Simulation summary

α-cristobalite SiO2(101) surface with a single-silanol density of 4.9 nm⁻², reaction OH* + EtSH → SEt* + H2O (surface group's replacement), surface cell area 1.63 nm² by r²SCAN+rVV10 -> length of the new Si-S bond in the product 2.13 Å
cubic RhSi (P2_13) by PBEsol + non-self-consistent spin-orbit coupling on rescaled r²SCAN geometries -> bulk density of states at the Fermi level 0.131 states/(eV atom)